## As1 B2 In2 P3 in Pmm2
PET-MAD-S 1.6 (machine-learned potential) results
K_0: 96 GPa

## scandium niobate (ScNbO4) in Cmmm, ε_biax = -2.4% in the (010) plane
PBE results
m_e*: 0.86 mₑ